Calculated properties

We ran PBEsol on HSE06 geometries on B on N's site next to Si on B's site in h-BN in P63/mmc (at the measured lattice, charge 0, spin 1/2, about Cs symmetry, nucleus: N with 2 B at 1.43 to 1.45 Å and 1 Si at 1.66 Å, 3.01 Å from the atom with the most spin, mean of 2 alike) and found that its a_iso(¹⁴N) is 0.02 MHz, its axial part b of the ¹⁴N hyperfine interaction (A∥ = a_iso + 2b) is 0.74 MHz, its ¹⁴N nuclear quadrupole coupling constant is -0.86 MHz and its atomic spin population (Voronoi partitioning) is 0.011 electrons. We ran HSE06 on B on Al's site next to Ga on Al's site in wurtzite AlN in P63mc (charge +1, spin 1/2, about C1 symmetry, nucleus: N with 4 Al at 1.87 to 1.90 Å, 2.9 Å from the atom with the most spin, the lower in isotropic coupling's size of 2 such) and found that its a_iso(¹⁴N) is 3.63 MHz, its axial part b of the ¹⁴N hyperfine interaction (A∥ = a_iso + 2b) is 2.23 MHz, its ¹⁴N nuclear quadrupole coupling constant is 0.10 MHz, its EFG asymmetry parameter η is 0.61, its atomic spin population (Voronoi partitioning) is 0.038 electrons and its local s-channel spin population (PAW-sphere projection) is 0.002 electrons. When a complex of Si substituting for Ga and Cd substituting for Ga in wurtzite gallium mononitride in P6₃mc, No. 186 (charge +1, spin 1/2, about C1 symmetry, nucleus: N with 3 Ga at 1.90 to 1.93 Å and 1 Cd at 2.13 Å, 3.53 Å from the atom with the most spin) is calculated with DD-PBE0 on HSE06 geometries, the a_iso(¹⁴N) is 2.19 MHz, the axial part b of the ¹⁴N hyperfine interaction (A∥ = a_iso + 2b) is 4.03 MHz, the ¹⁴N nuclear quadrupole coupling constant is 0.61 MHz and the atomic spin population (Voronoi partitioning) is 0.076 electrons. When a complex of P substituting for Si and Ge substituting for Si in beta-trisilicon tetranitride in P6₃/m, No. 176 (charge 0, spin 1/2, about C1 symmetry, nucleus: N with 2 Si at 1.70 to 1.71 Å and 1 Ge at 1.86 Å, 1.86 Å from the atom with the most spin) is calculated with r2SCAN on HSE06 geometries (remark: this charge is never the stable one; in a test radical the isotropic part was over 25% off the all-electron value), the a_iso(¹⁴N) is 16.8 MHz and the axial part b of the ¹⁴N hyperfine interaction (A∥ = a_iso + 2b) is 1.44 MHz.